Calculated properties

We ran scalar-relativistic r2SCAN on a neutral Be atom interacting with a neutral Ar atom in vacuum (lowest electronic state found) and found that its energy of the HOMO with the atoms 0.07 Å apart is -3.03 eV, its energy of the HOMO with the atoms 0.1 Å apart is -3.19 eV, its energy of the HOMO with the atoms 0.125 Å apart is -3.07 eV, its energy of the HOMO with the atoms 0.15 Å apart is -3.02 eV, its energy of the HOMO with the atoms 0.2 Å apart is -2.95 eV and its energy of the HOMO with the atoms 0.25 Å apart is -2.88 eV.
We ran scalar-relativistic r2SCAN on a neutral Cd atom interacting with a neutral Au atom in vacuum (lowest electronic state found) and found that its energy of the HOMO with the atoms 0.4 Å apart is -5.26 eV, its energy of the HOMO with the atoms 0.45 Å apart is -5.76 eV, its energy of the HOMO with the atoms 0.5 Å apart is -6.57 eV, its energy of the HOMO with the atoms 0.6 Å apart is -2.60 eV, its energy of the HOMO with the atoms 0.7 Å apart is -2.58 eV and its energy of the HOMO with the atoms 0.8 Å apart is -3.55 eV.
We ran scalar-relativistic r2SCAN on a neutral Ca atom interacting with a neutral Ni atom in vacuum (lowest electronic state found) and found that its energy of the HOMO with the atoms 1.8 Å apart is -3.82 eV and its energy of the HOMO with the atoms 2 Å apart is -3.21 eV.
When a neutral As atom interacting with a neutral Pb atom in vacuum (lowest electronic state found) is calculated with scalar-relativistic r2SCAN, the energy of the HOMO with the atoms 1.4 Å apart is -4.38 eV, the energy of the HOMO with the atoms 1.5 Å apart is -4.76 eV, the energy of the HOMO with the atoms 1.6 Å apart is -5.12 eV, the energy of the HOMO with the atoms 1.8 Å apart is -5.73 eV, the energy of the HOMO with the atoms 2 Å apart is -5.99 eV and the energy of the HOMO with the atoms 2.2 Å apart is -5.63 eV.
We ran scalar-relativistic r2SCAN on an isolated pair of neutral V and Cd atoms (lowest electronic state found) and found that its energy of the HOMO with the atoms 0.25 Å apart is -1.58 eV, its energy of the HOMO with the atoms 0.3 Å apart is -3.12 eV, its energy of the HOMO with the atoms 0.35 Å apart is -4.35 eV, its energy of the HOMO with the atoms 0.4 Å apart is -4.60 eV, its energy of the HOMO with the atoms 0.45 Å apart is -4.34 eV and its energy of the HOMO with the atoms 0.5 Å apart is -4.01 eV.
When a neutral Te atom interacting with a neutral Xe atom in vacuum (lowest electronic state found) is calculated with scalar-relativistic r2SCAN, the energy of the HOMO with the atoms 0.35 Å apart is -2.62 eV, the energy of the HOMO with the atoms 0.4 Å apart is -4.48 eV, the energy of the HOMO with the atoms 0.45 Å apart is -7.30 eV, the energy of the HOMO with the atoms 0.5 Å apart is -7.50 eV, the energy of the HOMO with the atoms 0.6 Å apart is -4.65 eV and the energy of the HOMO with the atoms 0.7 Å apart is -4.47 eV.
When a neutral Fe atom interacting with a neutral Tl atom in vacuum (lowest electronic state found) is calculated with scalar-relativistic r2SCAN, the energy of the HOMO with the atoms 1.4 Å apart is -4.18 eV, the energy of the HOMO with the atoms 1.5 Å apart is -4.13 eV, the energy of the HOMO with the atoms 1.6 Å apart is -4.22 eV, the energy of the HOMO with the atoms 1.8 Å apart is -3.59 eV, the energy of the HOMO with the atoms 2 Å apart is -4.12 eV and the energy of the HOMO with the atoms 2.2 Å apart is -4.21 eV.
When an isolated pair of neutral N and Br atoms (lowest electronic state found) is calculated with scalar-relativistic r2SCAN, the energy of the HOMO with the atoms 0.4 Å apart is -3.40 eV, the energy of the HOMO with the atoms 0.45 Å apart is -3.61 eV, the energy of the HOMO with the atoms 0.5 Å apart is -2.92 eV, the energy of the HOMO with the atoms 0.6 Å apart is -3.37 eV, the energy of the HOMO with the atoms 0.7 Å apart is -3.88 eV and the energy of the HOMO with the atoms 0.8 Å apart is -4.34 eV.
We ran scalar-relativistic r2SCAN on a neutral P atom interacting with a neutral Sb atom in vacuum (lowest electronic state found) (remark: the basis may hold a barely bound electron too tightly) and found that its energy of the HOMO with the atoms 0.4 Å apart is -0.47 eV.
We ran scalar-relativistic r2SCAN on a neutral K atom interacting with a neutral Ca atom in vacuum (lowest electronic state found) and found that its energy of the HOMO with the atoms 1.1 Å apart is -3.19 eV, its energy of the HOMO with the atoms 1.2 Å apart is -2.09 eV, its energy of the HOMO with the atoms 1.3 Å apart is -2.42 eV, its energy of the HOMO with the atoms 1.4 Å apart is -2.27 eV, its energy of the HOMO with the atoms 1.5 Å apart is -2.17 eV and its energy of the HOMO with the atoms 1.6 Å apart is -2.08 eV.
We ran scalar-relativistic r2SCAN on a neutral Mg atom interacting with a neutral W atom in vacuum (lowest electronic state found) and found that its energy of the HOMO with the atoms 0.6 Å apart is -5.22 eV, its energy of the HOMO with the atoms 0.7 Å apart is -4.71 eV, its energy of the HOMO with the atoms 0.8 Å apart is -4.12 eV, its energy of the HOMO with the atoms 0.9 Å apart is -3.59 eV, its energy of the HOMO with the atoms 1 Å apart is -3.51 eV and its energy of the HOMO with the atoms 1.1 Å apart is -3.02 eV.
We ran scalar-relativistic r2SCAN on a neutral Ga atom interacting with a neutral Sr atom in vacuum (lowest electronic state found) and found that its energy of the HOMO with the atoms 2 Å apart is -3.27 eV, its energy of the HOMO with the atoms 2.2 Å apart is -3.40 eV, its energy of the HOMO with the atoms 2.4 Å apart is -3.56 eV and its energy of the HOMO with the atoms 2.6 Å apart is -3.35 eV.
When an isolated pair of neutral P and Ar atoms (lowest electronic state found) is calculated with scalar-relativistic r2SCAN, the energy of the HOMO with the atoms 0.15 Å apart is -3.55 eV, the energy of the HOMO with the atoms 0.2 Å apart is -2.53 eV, the energy of the HOMO with the atoms 0.25 Å apart is -2.34 eV, the energy of the HOMO with the atoms 0.3 Å apart is -2.26 eV, the energy of the HOMO with the atoms 0.35 Å apart is -4.50 eV and the energy of the HOMO with the atoms 0.4 Å apart is -7.40 eV.
When an isolated pair of neutral Sb and Cs atoms (lowest electronic state found) is calculated with scalar-relativistic r2SCAN, the energy of the HOMO with the atoms 0.35 Å apart is -2.64 eV, the energy of the HOMO with the atoms 0.4 Å apart is -4.58 eV, the energy of the HOMO with the atoms 0.45 Å apart is -7.35 eV, the energy of the HOMO with the atoms 0.5 Å apart is -7.50 eV, the energy of the HOMO with the atoms 0.6 Å apart is -4.64 eV and the energy of the HOMO with the atoms 0.7 Å apart is -4.48 eV.
When a neutral Ar atom interacting with a neutral Te atom in vacuum (lowest electronic state found) is calculated with scalar-relativistic r2SCAN, the energy of the HOMO with the atoms 2 Å apart is -5.04 eV, the energy of the HOMO with the atoms 2.2 Å apart is -5.18 eV, the energy of the HOMO with the atoms 2.4 Å apart is -5.32 eV, the energy of the HOMO with the atoms 2.6 Å apart is -5.20 eV, the energy of the HOMO with the atoms 2.8 Å apart is -5.28 eV and the energy of the HOMO with the atoms 3 Å apart is -5.35 eV.
When an isolated pair of neutral F and Cs atoms (lowest electronic state found) is calculated with scalar-relativistic r2SCAN, the energy of the HOMO with the atoms 0.2 Å apart is -2.79 eV, the energy of the HOMO with the atoms 0.25 Å apart is -2.97 eV, the energy of the HOMO with the atoms 0.3 Å apart is -3.84 eV, the energy of the HOMO with the atoms 0.35 Å apart is -1.22 eV, the energy of the HOMO with the atoms 0.4 Å apart is -1.87 eV and the energy of the HOMO with the atoms 0.45 Å apart is -2.17 eV.
We ran scalar-relativistic r2SCAN on a neutral Mg atom interacting with a neutral Lu atom in vacuum (lowest electronic state found) and found that its energy of the HOMO with the atoms 2 Å apart is -3.65 eV, its energy of the HOMO with the atoms 2.2 Å apart is -3.77 eV, its energy of the HOMO with the atoms 2.4 Å apart is -3.49 eV, its energy of the HOMO with the atoms 2.6 Å apart is -3.62 eV, its energy of the HOMO with the atoms 2.8 Å apart is -3.45 eV and its energy of the HOMO with the atoms 3 Å apart is -3.30 eV.
When a neutral Zn atom interacting with a neutral Nb atom in vacuum (lowest electronic state found) is calculated with scalar-relativistic r2SCAN, the energy of the HOMO with the atoms 0.3 Å apart is -4.19 eV, the energy of the HOMO with the atoms 0.35 Å apart is -3.66 eV, the energy of the HOMO with the atoms 0.4 Å apart is -3.59 eV, the energy of the HOMO with the atoms 0.45 Å apart is -3.28 eV, the energy of the HOMO with the atoms 0.5 Å apart is -3.61 eV and the energy of the HOMO with the atoms 0.6 Å apart is -3.96 eV.
When a neutral Na atom interacting with a neutral Al atom in vacuum (lowest electronic state found) is calculated with scalar-relativistic r2SCAN, the energy of the HOMO with the atoms 1.4 Å apart is -3.75 eV, the energy of the HOMO with the atoms 1.5 Å apart is -3.67 eV, the energy of the HOMO with the atoms 1.6 Å apart is -3.59 eV, the energy of the HOMO with the atoms 1.8 Å apart is -3.40 eV, the energy of the HOMO with the atoms 2 Å apart is -3.52 eV and the energy of the HOMO with the atoms 2.2 Å apart is -3.33 eV.
When an isolated pair of neutral C and Na atoms (lowest electronic state found) is calculated with scalar-relativistic r2SCAN, the energy of the HOMO with the atoms 0.7 Å apart is -3.78 eV, the energy of the HOMO with the atoms 0.8 Å apart is -2.88 eV, the energy of the HOMO with the atoms 0.9 Å apart is -3.09 eV, the energy of the HOMO with the atoms 1 Å apart is -3.22 eV, the energy of the HOMO with the atoms 1.1 Å apart is -3.25 eV and the energy of the HOMO with the atoms 1.2 Å apart is -3.22 eV.
When a neutral H atom interacting with a neutral V atom in vacuum (lowest electronic state found) is calculated with scalar-relativistic r2SCAN, the energy of the HOMO with the atoms 1.2 Å apart is -4.05 eV and the energy of the HOMO with the atoms 1.3 Å apart is -4.17 eV.
We ran scalar-relativistic r2SCAN on a neutral B atom interacting with a neutral Na atom in vacuum (lowest electronic state found) and found that its energy of the HOMO with the atoms 0.6 Å apart is -3.86 eV, its energy of the HOMO with the atoms 0.7 Å apart is -3.61 eV, its energy of the HOMO with the atoms 0.8 Å apart is -3.83 eV, its energy of the HOMO with the atoms 0.9 Å apart is -4.06 eV, its energy of the HOMO with the atoms 1 Å apart is -4.22 eV and its energy of the HOMO with the atoms 1.1 Å apart is -4.25 eV.
When a neutral H atom interacting with a neutral K atom in vacuum (lowest electronic state found) is calculated with scalar-relativistic r2SCAN, the energy of the HOMO with the atoms 0.05 Å apart is -3.77 eV, the energy of the HOMO with the atoms 0.07 Å apart is -3.77 eV, the energy of the HOMO with the atoms 0.1 Å apart is -3.69 eV, the energy of the HOMO with the atoms 0.125 Å apart is -3.61 eV, the energy of the HOMO with the atoms 0.15 Å apart is -3.49 eV and the energy of the HOMO with the atoms 0.2 Å apart is -2.22 eV.
We ran scalar-relativistic r2SCAN on an isolated pair of neutral Nb and Lu atoms (lowest electronic state found) and found that its energy of the HOMO with the atoms 1.4 Å apart is -3.41 eV, its energy of the HOMO with the atoms 1.5 Å apart is -3.36 eV, its energy of the HOMO with the atoms 1.6 Å apart is -3.26 eV, its energy of the HOMO with the atoms 1.8 Å apart is -3.00 eV, its energy of the HOMO with the atoms 2 Å apart is -3.67 eV and its energy of the HOMO with the atoms 2.2 Å apart is -3.41 eV.
When a neutral Ru atom interacting with a neutral I atom in vacuum (lowest electronic state found) is calculated with scalar-relativistic r2SCAN, the energy of the HOMO with the atoms 0.35 Å apart is -4.04 eV, the energy of the HOMO with the atoms 0.4 Å apart is -3.40 eV, the energy of the HOMO with the atoms 0.45 Å apart is -4.85 eV, the energy of the HOMO with the atoms 0.5 Å apart is -4.94 eV, the energy of the HOMO with the atoms 0.6 Å apart is -3.83 eV and the energy of the HOMO with the atoms 0.7 Å apart is -2.93 eV.
We ran scalar-relativistic r2SCAN on a neutral Be atom interacting with a neutral O atom in vacuum (lowest electronic state found) and found that its energy of the HOMO with the atoms 1.2 Å apart is -6.58 eV.
When a neutral He atom interacting with a neutral Se atom in vacuum (lowest electronic state found) is calculated with scalar-relativistic r2SCAN, the energy of the HOMO with the atoms 0.3 Å apart is -8.76 eV, the energy of the HOMO with the atoms 0.35 Å apart is -8.67 eV, the energy of the HOMO with the atoms 0.4 Å apart is -8.50 eV, the energy of the HOMO with the atoms 0.45 Å apart is -8.27 eV, the energy of the HOMO with the atoms 0.5 Å apart is -8.02 eV and the energy of the HOMO with the atoms 0.6 Å apart is -7.60 eV.
We ran scalar-relativistic r2SCAN on an isolated Pt⁰–Pt⁰ atom pair (lowest electronic state found) and found that its energy of the HOMO with the atoms 1.6 Å apart is -4.74 eV, its energy of the HOMO with the atoms 1.8 Å apart is -4.98 eV, its energy of the HOMO with the atoms 2 Å apart is -5.21 eV and its energy of the HOMO with the atoms 2.2 Å apart is -5.44 eV.
When a neutral Sc atom interacting with a neutral Cr atom in vacuum (lowest electronic state found) is calculated with scalar-relativistic r2SCAN, the energy of the HOMO with the atoms 0.2 Å apart is -4.23 eV, the energy of the HOMO with the atoms 0.25 Å apart is -4.04 eV, the energy of the HOMO with the atoms 0.3 Å apart is -2.94 eV, the energy of the HOMO with the atoms 0.35 Å apart is -2.97 eV, the energy of the HOMO with the atoms 0.4 Å apart is -2.77 eV and the energy of the HOMO with the atoms 0.45 Å apart is -2.58 eV.
When an isolated pair of neutral B and Tl atoms (lowest electronic state found) is calculated with scalar-relativistic r2SCAN, the energy of the HOMO with the atoms 0.5 Å apart is -6.06 eV, the energy of the HOMO with the atoms 0.6 Å apart is -5.48 eV, the energy of the HOMO with the atoms 0.7 Å apart is -5.67 eV, the energy of the HOMO with the atoms 0.8 Å apart is -5.68 eV, the energy of the HOMO with the atoms 0.9 Å apart is -5.75 eV and the energy of the HOMO with the atoms 1 Å apart is -5.83 eV.
We ran scalar-relativistic r2SCAN on an isolated pair of neutral Au and Pb atoms (lowest electronic state found) and found that its energy of the HOMO with the atoms 0.45 Å apart is -3.34 eV, its energy of the HOMO with the atoms 0.5 Å apart is -3.77 eV, its energy of the HOMO with the atoms 0.6 Å apart is -2.18 eV, its energy of the HOMO with the atoms 0.7 Å apart is -2.93 eV, its energy of the HOMO with the atoms 0.8 Å apart is -3.64 eV and its energy of the HOMO with the atoms 0.9 Å apart is -4.86 eV.
We ran scalar-relativistic r2SCAN on a neutral Co atom interacting with a neutral Ni atom in vacuum (lowest electronic state found) and found that its energy of the HOMO with the atoms 0.6 Å apart is -4.94 eV, its energy of the HOMO with the atoms 0.7 Å apart is -5.11 eV, its energy of the HOMO with the atoms 0.8 Å apart is -5.33 eV, its energy of the HOMO with the atoms 0.9 Å apart is -5.17 eV, its energy of the HOMO with the atoms 1 Å apart is -4.33 eV and its energy of the HOMO with the atoms 1.1 Å apart is -4.10 eV.